First-principles data

CsMnTe$_2$ (I$\bar{4}$m2, tetragonal)
functional: HSE06
density: 4.71 g cm⁻³

Ca$_2$SnS$_4$ (I$\bar{4}$2d, tetragonal)
functional: r2SCAN+rVV10
density: 2.91 g cm⁻³
signed distance to the hull of all other phases (positive above): 64 meV atom⁻¹
atomisation energy per atom: 4.47 eV/atom
expt.: Ca2SnS4 (orthorhombic, Pnma): density = 2.9256 g/cm³ (calculated from X-ray cell)

ErY$_3$Cu$_4$Ge$_4$ (P3m1, trigonal)
functional: r2SCAN+rVV10
density: 7.29 g cm⁻³
signed distance to the hull of all other phases (positive above): 1 meV atom⁻¹
total DOS at the Fermi energy: 0.18 per eV per atom

BeGeW$_2$Te$_6$ (P2$_1$, monoclinic)
functional: r2SCAN+rVV10
density: 7.57 g cm⁻³
signed distance to the hull of all other phases (positive above): 42 meV atom⁻¹
atomisation energy per atom: 4.11 eV/atom
total DOS at the Fermi energy: 0.09 per eV per atom

calcium carbonate (CaCO$_3$) (C222$_1$, orthorhombic)
functional: r2SCAN
density: 3.30 g cm⁻³
signed distance to the hull of all other phases (positive above): 299 meV atom⁻¹
atomisation energy per atom: 5.78 eV/atom
expt.: CaCO3 (R-3c): density = 2.7102 g/cm³ (293 K, given as specific gravity), cohesive energy = 2849.3 kJ/mol (298 K, standard enthalpy of atomisation)

Ba3Ca2O5 (Cm)
functional: r2SCAN
density: 5.18 g cm⁻³
signed distance to the hull of all other phases (positive above): 94 meV atom⁻¹
atomisation energy per atom: 5.30 eV/atom

Ba3NbAs3O (Pnma)
functional: r2SCAN
density: 4.77 g cm⁻³
signed distance to the hull of all other phases (positive above): -80 meV atom⁻¹

AgAsO$_3$ (C2/c, monoclinic)
functional: r2SCAN
density: 5.36 g cm⁻³
signed distance to the hull of all other phases (positive above): 39 meV atom⁻¹
atomisation energy per atom: 3.80 eV/atom